Calculations on an orthorhombic ZnCl2(010)/cubic ZnS(110) junction with r2SCAN+rVV10 yield a work of separation (WoS) of 0.604 J/m2, a d_min (film–substrate) of 2.26 Å and an interfacial dipole energy of 0.472 eV.